Simulation summary

tetragonal-phase MoSi2(110) / TiN(111) (Ti-terminated) coincidence interface containing interstitial B (interfacial solute density of one atom per 0.71 nm², 4:9 surface cells in coincidence at 0.1°, TiN side strained by 0.9% and 0.6%) was studied in r2SCAN (remark: not checked against measurements; an idealized interface, with no sites tried inside the TiN), where its segregation energy at the most stable site, relative to an interstitial site in bulk MoSi2 (negative = favourable) equals -1.91 eV.
Si–Sn oxidation by H2O2(aq) in SiGeSn modeled as the Si(OH)3-SnH3 cluster (multistep oxidation in 1 M etchant with 3 extra explicit solvent waters) was studied in ωB97M-V/C-PCM//B3LYP-D4 (remark: this method missed its lab check; the change with temperature is unreliable), where its log₁₀(k_TST/s⁻¹) per bond (80 °C, [etchant] = 1 M) equals -0.5.
An H atom (neighbours Zn at 1.67 Å (which has 3 O), In at 1.91 Å (5 O); nearest O at 2.54 and 2.81 Å) at interstitial H (charge -1; as H on metal; nearest metals Zn at 1.7 Å, In at 1.9 Å, Zn at 2.8 Å, Zn at 2.9 Å and Zn at 3.2 Å) in amorphous In-Ga-Zn oxide (In:Ga:Zn = 1:3:6) was studied in HSE06 on r2SCAN geometries (remark: such values missed their lab check, which had only other elements; a learned potential made the glass; usually not the lowest form at this charge), where its ²H quadrupole coupling C_Q (eQV_zz/h) equals 0.067 MHz and its quadrupolar asymmetry parameter η_Q equals 0.21.
An O atom (bonded to 2 In, 1 Ga and 1 Zn; 3.14 Å from the defect) at interstitial H (charge -1; as a hydroxyl; nearest metals Ga at 2.5 Å, Ga at 2.6 Å, Zn at 2.6 Å, Ga at 2.8 Å and Zn at 2.9 Å) in a-InGaZnO4 obtained at a quenching rate of 270 K ps⁻¹ was studied in r2SCAN (remark: not checked against measurements; a learned potential made the glass; it may ionize in a larger cell; metals trap two of the electrons, and in HSE06 such forms are almost never as stable as charge +1; without the cell's charged background, about 0.2 eV higher per unit of positive charge; with the core hole its sign may differ), where its O 1s XPS binding energy shift (initial-state approximation) referenced to the mean of all O sites in the defect-free film equals 0.39 eV and its initial-state O 1s core-level shift (CLS) from the same atom's binding energy in the pristine structure equals 0.17 eV.